A complex of substitutional Sn and substitutional N (Sn_Si–N_Si) in diamond cubic elemental silicon (net spin moment: 0 μB for charge +1, 1 μB for charge 0) was studied in DD-r2SCAN (remark: such barriers missed their lab check, and real ones can be far lower), where its classical hole capture barrier at charge 0 from the configuration coordinate diagram equals 0.09 eV. C on O's site next to a vacancy of O in monoclinic HfO2 in P21/c (on the O site with 4 Hf neighbours at a mean 2.20 Å and the O site with 3 Hf neighbours at a mean 2.08 Å, net spin 0 μB at charge 0 and 1 μB at charge -1) was studied in HISS (remark: such barriers missed their lab check, and real ones can be far lower), where its classical activation energy for electron capture at charge 0, from the CC diagram equals 0.02 eV and its Marcus barrier for electron capture in charge state 0 equals 0.01 eV. A substitutional F impurity at the O site (F_O) in hafnium zirconate in Pc (on the O sublattice with 1 Hf and 2 Zr neighbours, average bond length 2.11 Å, total magnetization 1 μB for q = 0 and 0 μB for q = -1) was studied in DD-r2SCAN (remark: a lower electronic state was found; such barriers missed their lab check, and real ones can be far lower), where its classical activation energy for electron capture at charge 0, from the CC diagram equals 0.09 eV and its Marcus barrier for electron capture in charge state 0 equals 0.08 eV. Within r2SCAN meta-GGA, a substitutional N impurity at the O site (N_O) in anatase titania (spin magnetic moments of 1 and 2 μB in charge states +4 and +3, respectively, metastable in charge state +4) (remark: it has rearranged away from the named sites; one charge is never the lowest (negative U); one vibration describes it poorly; from an extrapolated curve; such barriers missed their lab check, and real ones can be far lower) is found to have a classical activation energy for electron capture at charge +4, from the CC diagram of 0.72 eV and a Marcus barrier for electron capture in charge state +4 of 0.22 eV. Within HISS, a substitutional Rh impurity at the In site (Rh_In) in zinc-blende indium(III) phosphide (net spin moment: 2 μB for charge 0, 3 μB for charge -1) (remark: the spin is unsure; from an extrapolated curve; such barriers missed their lab check, and real ones can be far lower) is found to have a classical hole capture barrier at charge -1 from the configuration coordinate diagram of 0.33 eV. A substitutional Tc impurity at the Si site (Tc_Si) in beta-trisilicon tetranitride in P6_3/m (net spin moment: 3 μB for charge -4, 2 μB for charge -5) was studied in r2SCAN meta-GGA (remark: one charge is never the lowest (negative U); an unsure charge correction; such barriers missed their lab check, and real ones can be far lower), where its classical activation energy for electron capture at charge -4, from the CC diagram equals 0.04 eV and its Marcus barrier for electron capture in charge state -4 equals 0.05 eV. Within HSE06 hybrid DFT, Ge on Si's site next to a vacancy of O in alpha-quartz SiO2 in P3221 (net spin 1 μB at charge -1 and 0 μB at charge -2) (remark: the same atoms are lower as another defect; such barriers missed their lab check, and real ones can be far lower) is found to have a classical activation energy for electron capture at charge -1, from the CC diagram of 0.16 eV and a Marcus barrier for electron capture in charge state -1 of 0.15 eV. A substitutional N impurity at the O site (N_O) in monoclinic zirconium oxide in P2_1/c (O site, CN = 3 (Zr), d_avg = 2.09 Å, M = 1 μB (q = +2), 0 μB (q = +1), metastable at q = +2) was studied in HISS (remark: one charge is never the lowest (negative U); the host also self-traps holes; such barriers missed their lab check, and real ones can be far lower), where its classical hole capture barrier at charge +1 from the configuration coordinate diagram equals 0.12 eV and its Marcus hole-capture barrier, q = +1 equals 0.11 eV. A complex of H in an interstitial position and a C vacancy defect (H_i–Vac_C) in 4H-carborundum (C_k site, net magnetic moment 1 μB when the charge is 0 and 0 μB when it is -1) was studied in r2SCAN meta-GGA (remark: such barriers missed their lab check, and real ones can be far lower), where its classical activation energy for electron capture at charge 0, from the CC diagram equals 0.00 eV, its Marcus barrier for electron capture in charge state 0 equals 0.00 eV and its Marcus hole-capture barrier, q = -1 equals 1.84 eV. Within r2SCAN meta-GGA, a complex of an O vacancy defect and a substitutional Ge impurity at the Al site (Vac_O–Ge_Al) in corundum (aluminium oxide) (net spin moment: 0 μB for charge -1, 1 μB for charge -2) (remark: a lower electronic state was found; the carrier changes its orbital on the way; one vibration describes it poorly; such barriers missed their lab check, and real ones can be far lower) is found to have a classical activation energy for electron capture at charge -1, from the CC diagram of 0.10 eV and a Marcus barrier for electron capture in charge state -1 of 0.03 eV. An O interstitial (O_i) in cubic yttrium(III) oxide (spin magnetic moments of 0 and 1 μB in charge states 0 and -1, respectively, metastable in charge state 0) was studied in HSE06 hybrid DFT (remark: a lower electronic state was found; one charge is never the lowest (negative U); one vibration describes it poorly; the host also self-traps holes; such barriers missed their lab check, and real ones can be far lower), where its classical hole capture barrier at charge -1 from the configuration coordinate diagram equals 0.09 eV. Ga on In's site next to a vacancy of In in bixbyite In2O3 in Ia-3 (on the In site with 6 O neighbours at a mean 2.19 Å and the In site with 6 O neighbours at a mean 2.19 Å, net spin 0 μB at charge -1 and 1 μB at charge -2, in a metastable form at charge -1) was studied in DD-r2SCAN (remark: a lower electronic state was found; one charge is never the lowest (negative U); one vibration describes it poorly; the host also self-traps holes; such barriers missed their lab check, and real ones can be far lower), where its classical hole capture barrier at charge -2 from the configuration coordinate diagram equals 0.12 eV. A complex of a N interstitial and a substitutional In impurity at the Ga site (N_i–In_Ga) in wurtzite gallium(III) nitride in P6_3mc (net spin moment: 1 μB for charge 0, 0 μB for charge -1) was studied in DD-r2SCAN (remark: the pair isn't bound at some charges; such barriers missed their lab check, and real ones can be far lower), where its classical activation energy for electron capture at charge 0, from the CC diagram equals 0.00 eV, its Marcus barrier for electron capture in charge state 0 equals 0.00 eV, its classical hole capture barrier at charge -1 from the configuration coordinate diagram equals 1.97 eV and its Marcus hole-capture barrier, q = -1 equals 1.12 eV. A complex of an As vacancy defect and a substitutional O impurity at the As site (Vac_As–O_As) in zinc-blende gallium(III) arsenide (spin magnetic moments of 0 and 1 μB in charge states +2 and +1, respectively, metastable in charge state +2) was studied in HISS (remark: one charge is never the lowest (negative U); from an extrapolated curve; such barriers missed their lab check, and real ones can be far lower), where its classical hole capture barrier at charge +1 from the configuration coordinate diagram equals 0.01 eV.